Calculated properties

When a surface Ta atom (bonded to H and 10 Ta, and to Si of the adsorbate; 0.1 Å above the adsorbate-free surface's top heavy atom; Ta-Ta 2.77 to 3.61 Å, Ta-adsorbate Si 2.54 Å; one of 2 alike) beside reacted Si2H6 (split into H2Si2 (on Ta) and 4 × H (on Ta)) on bare Ta(110) slab (areal coverage of 0.81 per square nanometer) is calculated with PBEsol ΔSCF on r²SCAN+rVV10 geometries (remark: its lab check passed, but had no case like this; other products may be lower), the core-level Ta 4f7/2 binding energy (from the Fermi level, calibrated to one measured line) is 21.82 eV and the core-level Ta 4f7/2 binding-energy shift (relative to the substrate's own line) is 0.25 eV.

We ran RPBE ΔSCF on r²SCAN+rVV10 geometries on a surface Ta atom (bonded to 4 N, and to Cl of the adsorbate; 0.7 Å below the adsorbate-free surface's top heavy atom) beside reacted SiCl2 (split into ClSi (on N and Ta) and Cl (on Ta)) on bare cubic TaN(100), distorted (coverage 0.65 per nm²) (remark: its lab check passed, but had no case like this; the thin slab distorts; the surface is metastable, as it has a lower form; includes a rearrangement of the slab; the slab is probably too thin, so it may be 0.4 eV off; its calibration, in a metal, may not carry over; other products may be lower) and found that its core-level Ta 4f7/2 binding energy (from the Fermi level, calibrated to one measured line) is 23.27 eV.